r²SCAN run on UPu2N4 (space group Pbam) finished: site-projected magnetic moment of U = 0.46 μ_B, site-projected magnetic moment of Pu = 4.11 μ_B
r2SCAN+U run on LiCeIn2Br6 (space group P21/c) finished: site-projected magnetic moment of Ce = 1.01 μ_B
r²SCAN run on PdHgKF₆ (space group C2, monoclinic) finished: site-projected magnetic moment of Pd = 0.62 μ_B
r2SCAN+rVV10 run on C₄H₁₀Cl₄MoO₂ (space group Cc, monoclinic) finished: site-projected magnetic moment of Mo = 1.20 μ_B
r2SCAN+rVV10 run on NpGaIn₂Br₆ (space group R3, rhombohedral) finished: site-projected magnetic moment of Np = 3.75 μ_B
r²SCAN run on LaMg2GaGe (space group I4mm) finished: site-projected magnetic moment of La = 0.10 μ_B
r2SCAN+U run on Cr₃NiLi₂O₈ (space group R3̄m, rhombohedral) finished: site-projected magnetic moment of Ni = 1.49 μ_B, site-projected magnetic moment of Cr = 1.88 μ_B
r2SCAN+U run on RuFeY₂O₇ (space group Imma, orthorhombic) finished: site-projected magnetic moment of Fe = 3.95 μ_B, site-projected magnetic moment of Ru = -1.53 μ_B
r²SCAN run on PdSc₃N (space group Pm3̄m, cubic) finished: site-projected magnetic moment of Sc = 0.15 μ_B, site-projected magnetic moment of Pd = 0.05 μ_B
r2SCAN+U+rVV10 run on Mn₂NaRb₃Br₉ (space group P3̄m1, trigonal) finished: site-projected magnetic moment of Mn = 4.30 μ_B
r²SCAN run on Cm₆HfO₁₂ (space group R3̄, rhombohedral) finished: magnetic moment per Cm site = 6.13 μ_B
r2SCAN+rVV10 run on K₃P₂ (space group C2/c, monoclinic) finished: site-projected magnetic moment of P = 0.16 μ_B
r²SCAN run on IrFe₃ (space group I4/mmm, tetragonal) finished: site-projected magnetic moment of Ir = 0.73 μ_B
r²SCAN run on FeMnCrSi (space group F4̄3m, cubic) finished: site-projected magnetic moment of Cr = 1.49 μ_B, site-projected magnetic moment of Mn = -0.96 μ_B, site-projected magnetic moment of Fe = 0.45 μ_B
r²SCAN run on PuTlO (space group P4/nmm, tetragonal) finished: site-projected magnetic moment of Pu = 4.36 μ_B, site-projected magnetic moment of O = -0.05 μ_B
r²SCAN run on Ir₂Ag₃LiO₆ (space group C2/m, monoclinic) finished: site-projected magnetic moment of Ir = 0.45 μ_B